FeGa (R-3m), Sn atom occupying a Ga lattice site (site 1 of 3), 1 out of 13 | DFT (PBEsol) | density of states within about 0.4 eV of the Fermi energy: 0.766 states/eV per atom | spin polarization around the Fermi energy: -40.03 % | net spin magnetization integrated over the cell: 23.5 μ_B | largest atomic spin magnetic moment: 2.147 μ_B
Ba<sub>2</sub>Cu<sub>6</sub>P<sub>3</sub> (P-62m), Ca atom occupying a Ba lattice site, 1 out of 6 | DFT (PBEsol) | density of states within about 0.4 eV of the Fermi energy: 0.250 states/eV per atom